First-principles data

When TlGaGe2Te2 (R3m) is calculated with PET-MAD-S 1.6+D3(BJ) (machine-learned potential), the incompressibility is 31 GPa.
As measured, bulk CsCl (CsCl type, Pm-3m) has a band gap of 8.3 eV (mostly low-temperature values). We ran DFT (PBEsol) on rock-salt CsCl(110) surface (7.3 Å thick) and found that its calculated Eg^dir is 4.008 eV.
When the (100) surface of Nb2CTe (Imm2) (4.8 Å film) is calculated with DFT (PBEsol), the DOS within ~0.2 eV of EF is 0.615 states/eV per atom.
We ran HSE06 hybrid DFT on a free-standing 2D crystal of rhombohedral Zr2N2ClBr (R3m) (N = 3 layers) (remark: doubtful) and found that its VBM depth below vacuum is 7.24 eV.
When orthorhombic BiBaO2Cl (Cmcm) is calculated with PBEsol+D3(BJ) (remark: doubtful: it includes the strain energy of another functional's geometry), the formation energy is -2.16 eV atom⁻¹.
When a free-standing 2D crystal of hexagonal VS2 (P63/mmc) (N = 4 layers) is calculated with DFT-LDA, the total magnetic moment per atom is 0.00 μ_B/atom.
When hexagonal SiSbAsO7 (P63) is calculated with DFT (PBE), the formation energy is -1.50 eV atom⁻¹.
When a substitutional sulfur impurity at the nitrogen site (site 4 of 4) in trigonal SbBN2 (P3m1) (1/16 substitution) is calculated with rev-vdW-DF2, the a-axis lattice constant is 2.923 Å, the average bond length at the dopant site (3 nearest neighbors) is 1.989 Å and the ΔV_atom/V_atom is 0.085 %.